{"compound": "GaN", "space_group": "P63mc", "system": "substitutional Al on the Ga site at a pure-screw threading dislocation (b = c), Burgers vector b = [0001], ξ ∥ [0001], most stable core structure found, defect spacing of 10.4 Å along the dislocation line", "method": "r2SCAN meta-GGA", "distance from Al to its nearest atom (in the bulk, charge 0) [Å]": 1.89, "Löwdin charge of Al (in the bulk, charge 0) [e]": 1.11, "relaxation volume (in the bulk, charge 0) [Å³]": -2.0}
{"compound": "additional aluminum atom in the amorphous Si4O5N2 matrix", "system": "q = +3, ensemble mean over amorphous models, lowest-energy site in each", "method": "r2SCAN meta-GGA", "remark": "this method missed its lab check; a learned potential made the glass", "distance from Al to its nearest atom [Å]": 1.77}
{"compound": "SiC", "space_group": "F-43m", "system": "Al on Si's site at the antiphase boundary on (110), after sliding sideways from the ideal structure, charge -1", "method": "r2SCAN meta-GGA", "distance from Al to its nearest atom (on the site nearest the fault plane) [Å]": 1.956, "distance from Al to its nearest atom (far from the fault) [Å]": 1.973}
{"compound": "isolated Al atom dissolved in a-SiO2 (OH:Si = 1:6)", "system": "q = +3, ensemble mean over amorphous models, lowest-energy site in each", "method": "r2SCAN meta-GGA", "remark": "this method missed its lab check; the glass is a bond-switching model", "distance from Al to its nearest atom [Å]": 1.84}